crystal, symmetry, system, theory, remark, E_f [eV]
PtBa6S5, C2/m, "neutral native Ba interstitial, vs. pure elements, 36 atoms/cell", DFT-LDA, doubtful: it includes the strain energy of another functional's geometry, 2.08
KMg4Sb3, P4/mmm, "neutral Sb vacancy (8-fold site), 32-atom cell, from the pure elements", PET-OMat-S (machine-learned potential), -, 2.67
ordered Sn0.1875Ge0.0625Si0.75, Cm, "neutral Sn-on-Si antisite defect (site 11 of 12), vs. pure elements, 32 atoms/cell", PET-OMat-S (machine-learned potential), -, 0.11
ordered PtS0.75SeTe0.25, Cm, "neutral Se monovacancy (site 1 of 4), vs. pure elements, 24 atoms/cell", r2SCAN+rVV10, -, 1.61
IrFe3Sc2, R-3m, "neutral Fe-on-Sc antisite defect, vs. pure elements, 24 atoms/cell", r²SCAN, -, 1.53
Mo2Ta, P4/mmm, "neutral Mo monovacancy (next to 10 Mo and 4 Ta), 24-atom cell, Ta-rich growth conditions", GGA-PBEsol, -, 3.47
Au5Ag7, Pmm2, "neutral Ag vacancy (site 2 of 5), 36-atom cell, Ag-rich", PET-OMAD-S (machine-learned potential), -, 0.99
WTaGeSi3, P4mm, "neutral W-on-Ta antisite defect, vs. pure elements, 24 atoms/cell", optB88-vdW, doubtful: it includes the strain energy of another functional's geometry, 0.24